Computed values

B3LYP-D4/C-PCM gives the aqueous cleavage of the Si-H bond of SiF3-H by F⁻ with NH4⁺ (microsolvated by 3 additional H2O, c(preassociated etchant) = 1 mol/L, associative path) (remark: this method missed its lab check) a Gibbs free energy rise ΔG (25 °C, between the two barrier-defining points of ωB97M-V) of 67.6 kJ mol⁻¹.
r2SCAN+rVV10 predicts that the ligand transfer F* + TiCl4 → Cl* + TiFCl3, which hands Cl to a top Zr atom (originally bonded to 6 F) on (-111) crystal plane of beta-phase ZrF₄, as a surface (surface unit cell of 1.80 nm²) has a transition-state Bader charge of the reacting Zr atom of 2.83 e, a transition-state Bader charge of the reacting F atom of -0.69 e, a transition-state Bader charge of the reacting Ti atom of 2.12 e and a transition-state Bader charge of the reacting Cl atom of -0.61 e.
detailed balance with unit sticking on optB88-vdW//rev-vdW-DF2 gives adsorbed CH₃CHNCH₃ on Co/Si-terminated CoSi₂(110) (remark: the same calculation in rev-vdW-DF2 missed its lab check on binding energies) a desorption rate constant at 200 °C, log10(k/s⁻¹) of 0.2, a desorption rate constant at 300 °C, log10(k/s⁻¹) of 3.3 and a desorption rate constant at 400 °C, log10(k/s⁻¹) of 5.4.
r²SCAN gives the recoil ejection of OH from the surface of hydroxylated MgO(111), with 13.1 bridging OH per nm² (recoil group: whole OH, direction: outward normal, O-Mg bonds to surface: 3, depth of group's O below highest atom: 0.96 Å, cell: 0.91 nm², temperature: 0 K) (remark: not checked against measurements) a rigid separation energy of neutral OH from the surface (no atoms relaxed) of 6.00 eV.
rev-vdW-DF2 predicts that vtms adsorbed on Al/Cu-terminated η2-CuAl(001) (axes b < c < a) (vtms: vinyltrimethylsilane, SiC5H12) (remark: this method missed its lab check on binding energies) has a harmonic Gibbs free energy of adsorption at 10 Pa and 200 °C of -0.30 eV, a harmonic Gibbs free energy of adsorption at 10 Pa and 300 °C of -0.02 eV and a harmonic Gibbs free energy of adsorption at 10 Pa and 400 °C of 0.27 eV.
r²SCAN predicts that an O atom (bonded to 2 In and 1 Zn; to 2 In and 2 Zn without the defect; 1.82 Å from the defect) at interstitial H (charge +1; as a hydroxyl; nearest metals Zn at 2.3 Å, In at 2.5 Å, In at 2.6 Å, In at 2.8 Å and In at 2.9 Å) in amorphous In-Zn mixed oxide with a molar In-to-Zn ratio of 1:2 (remark: such values missed their lab check; a learned potential made the glass) has a ¹⁷O quadrupolar coupling constant C_Q of 4.16 MHz and an electric-field-gradient (EFG) asymmetry η of 0.31.
r2SCAN+rVV10 predicts that one He atom in Na₂Si₂O₅ (amorphous) (at one cell's bottleneck, in a ring of 4 Na, 1 Si and 5 O atoms, centred 1.21 Å from the nearest atom of the undisturbed glass, closest contact He to Na 1.92 Å) (remark: a learned potential made the glass; bonds of the glass change) has a hop distance over the barrier of 5.0 angstrom, a maximum displacement of any glass atom between the initial and final states of the hop of 0.3 angstrom, a barrier height of that single hop above the higher of its two minima, at coarser numerical settings of 0.13 eV and a hopping barrier for that one jump from its deeper minimum, using coarser settings of 0.62 eV.
PW6B95-D3(BJ)//ωB97X-D3(BJ) gives TiH₂Cl₂ + H₂ → TiH₃Cl + HCl (gas-phase protonolysis) (remark: the same calculation in ωB97M-V missed its lab check on transition metals' reaction enthalpies) a Δ_rH(298 K) of 199.4 kJ mol⁻¹.
PBEsol on r2SCAN+rVV10 geometries gives rutile TiO2 with 4 interstitial H and 1 Ti vacancy in 16 formula units (lowest-energy arrangement identified, zero stress, space group P1, ideal rutile cell setting with a ≤ b) (remark: not checked against measurements; the rutile cell can't hold a distortion that may lower it) an average Born effective charge of Ti along the a axis of 6.01 e, a mean Born charge of titanium in the b direction of 6.01 e, a mean titanium Born dynamical charge along c of 7.19 e, an average Born effective charge of O along the a axis of -2.90 e, a mean Born charge of oxygen in the b direction of -2.90 e and a mean oxygen Born dynamical charge along c of -3.46 e.
HSE06 predicts that As on Ge's site next to Si on Ge's site in rutile GeO2 (space group P42/mnm) (in its lowest form at each charge) (remark: not checked against measurements) has a min eig(P_ij), elastic dipole tensor, q = +1, E_F − E_VBM = 0 (positive for expansion) of -13.1 eV, a P_2 (principal elastic dipole components ordered P_1 ≤ P_2 ≤ P_3, positive = expansive), q = +1, E_F = E_VBM of -10.1 eV and a largest eigenvalue of the defect force-dipole tensor at charge +1, with the Fermi level at the valence band edge (positive when the defect expands the lattice) of -4.3 eV.
G0W0@ωB97X-D3(BJ)//ωB97X-D3(BJ) gives gaseous Al(NEtMe)3 (name: tris(ethylmethylamido)aluminium) (remark: not checked against measurements) a binding energy of occupied level 2, counted from the highest, with levels of like energy grouped of 8.7 eV, a binding energy of occupied level 3, counted from the highest, with levels of like energy grouped of 11.2 eV, a binding energy of occupied level 4, counted from the highest, with levels of like energy grouped of 11.9 eV, a binding energy of occupied level 5, counted from the highest, with levels of like energy grouped of 12.3 eV, a binding energy of occupied level 6, counted from the highest, with levels of like energy grouped of 12.5 eV and a binding energy of occupied level 7, counted from the highest, with levels of like energy grouped of 12.9 eV.
harmonic transition-state theory on r2SCAN+rVV10//rev-vdW-DF2 predicts that AlCl₃* → AlCl₂* + Cl* on the Al-terminated Al₃Ta(110) surface with 8.6 CH₃O/nm² preadsorbed (1.4 nm² surface supercell) (remark: the same calculation in rev-vdW-DF2 missed its lab check on clean surfaces' barriers; the surface itself rearranges; the layer rearranges into a lower form than its reference; it may split as it lands; the saddle has no imaginary mode on a rigid slab; counts from the reactant's rearranged layer; the top may be too high, as its layer is in a higher form than the reactant's; may be too fast, as any rise to the separated fragments isn't counted) has a decadic logarithm of the forward rate coefficient in s⁻¹ at 200 °C of -4.3, a decadic logarithm of the forward rate coefficient in s⁻¹ at 300 °C of -1.8 and a decadic logarithm of the forward rate coefficient in s⁻¹ at 400 °C of 0.0.
GGA-PBEsol predicts that the band of the O-H stretch of hydrogen-bonded OH bonded to two Zr (the lower in wavenumber of 2 such; one mode per cell) at the reacting site after the step O-H* + SiMe3(NMe2) → O-SiMe3* + HNMe2 on OH-terminated monoclinic ZrO₂(001) (7.5 bridging OH nm⁻²) (1.1 nm² supercell) (remark: such values missed their lab check in r2SCAN+rVV10; the product may have lower forms) has a harmonic vibrational wavenumber ν̃ of 3060 cm-1.
rev-vdW-DF2 gives the band of the symmetric Si-Cl stretch of Cl bonded to Si (one mode per cell) at the reacting site before the step O-H* + O-SiCl3* → (O)2SiCl2* + HCl (earlier: SiCl4 binds at O-H and loses Cl as HCl) on amorphous SiO2 with 4.1 OH per nm² (1.5 nm² cell) (remark: one small patch, and a learned potential made the glass) an avg. bond length (stretching bonds) of 2.036 angstrom.
r2SCAN ΔSCF on HSE06 geometries predicts that a Si atom (bonded to 4 O at 1.60 to 1.75 Å; 2.5 Å from the defect's centre; 4.6 Å into the amorphous SiO2 from the interface at the Si face (0001) of 4H-SiC) at an O vacancy (charge +2; 5.4 Å into the amorphous SiO2 from the interface at the C face (000-1) of 4H-SiC) in a stack of nitrided SiO2 on the polar faces of 4H-SiC (remark: atoms' shifts narrowly missed their lab check; one small model of the interface; not converged with the cell's size; the frozen core made Si's shifts 12% too large in test molecules; includes this model's interface dipole) has a Si 2p binding energy minus its average over interior sites of the 4H-SiC without the defect of 4.37 eV.
transition-state theory on PBEsol with r2SCAN+rVV10's prefactor gives Al_1 on Ag(110) (remark: the same calculation in r2SCAN+rVV10 missed its lab check on barriers) a per-path rate constant for hopping in the direction with the second-lowest barrier at 25 °C of 2.7e-05 s⁻¹, a per-path rate constant for hopping in the direction with the second-lowest barrier at 100 °C of 0.077 s⁻¹, a per-path rate constant for hopping in the direction with the second-lowest barrier at 250 °C of 670 s⁻¹ and a per-path rate constant for hopping in the direction with the second-lowest barrier at 400 °C of 100000 s⁻¹.
r2SCAN+rVV10 predicts that the etch reaction MgF2(s) + PEt3(g) → MgF2(PEt3)(g) of MgF₂(s) (space group P42/mnm) has a ΔE_overall per atom removed of 3.13 eV.
r2SCAN + transition-state theory predicts that H interstitial in amorphous Ga-Zn-O (Ga:Zn = 1:2) (averaged over sites) (remark: a learned potential made the glass; not checked against measurements; in r2SCAN it would probably ionise first at some sites) has a log10 hopping rate [s⁻¹], easiest (lowest-E_a) H hop among metals, charge -1, 100 °C of 2.6.
ωB97M-V/SMD//B3LYP-D4 with no outer waters predicts that [Zr(C₂H₃O₂)(OH)₂(H₂O)₅]⁺ dissolved in water (dodecahedral, singlet, ligand bound by 1 carboxyl O; ligand, in any protonation state: acetate) has a WBI(Zr–O_carboxyl) of 0.45, a Zr–OH Wiberg bond index (min) of 0.81, a WBI_max(Zr–OH) of 0.84, a lowest Zr–O(H2O) WBI of 0.27 and a largest Zr–water Wiberg bond order of 0.32.
r2SCAN on HSE06 geometries predicts that molybdenum at a substitutional site in diamond (C) (charge -1, spin 1/2, about D2d symmetry, nucleus: C with 4 C at 1.52 to 1.55 Å, 3.93 Å from the atom with the most spin, mean of 4 alike) has a spin density integrated over the atom's Voronoi cell of 0.005 electrons.
LAK on r2SCAN geometries gives In2O3 (Ia-3) with F on 1.04% of the O sites (4.8×10²⁰ cm⁻³) (periodic array of neutral dopants, at the undoped r2SCAN lattice, no spin-orbit coupling) (remark: not checked against measurements) an E_F − E_C of 0.810 eV.
r²SCAN predicts that phosphorus on the silicon site adjacent to phosphorus on the carbon site in 4H-SiC (space group P6₃mc) (4H, q = 0, Cs symmetry) has a mean separation of the defect's phosphorus atom from 3 neighbouring carbon atoms of 1.816 angstrom and a net integrated spin magnetization of 0 μB.
r2SCAN ΔSCF on r2SCAN+rVV10 geometries predicts that a surface Hf atom (bonded to 5 O and N, and to O of the adsorbate; 1.2 Å below the adsorbate-free surface's top heavy atom) beside intact adsorbed MeOH on aminated monoclinic HfO₂(001) with 3.8 × 10¹⁴ cm⁻² bridging NH₂ and 3.8 × 10¹⁴ cm⁻² bridging OH (adsorption density 0.95 nm⁻²) (remark: its lab check passed, but had no case like this; the surface is metastable, as it has a lower form; less sure for a transition metal in a compound) has a Hf 4f7/2 core-level shift with respect to the substrate line of -0.14 eV, a Hf 4f7/2 BE shift from the substrate line (initial-state part only) of -0.31 eV and a core-hole screening contribution to the Hf 4f7/2 BE shift relative to the substrate signal of 0.17 eV.
rev-vdW-DF2 predicts that MoCl₅ adsorbed on bare Ti-terminated TiN(111) (1.08 intact molecules per nm²) (remark: the same calculation in r2SCAN+rVV10 missed its lab check; at best metastable, as a reacted form is lower in r2SCAN+rVV10) has an E_slab+ads − E_slab − E_ads,free of -9.11 eV.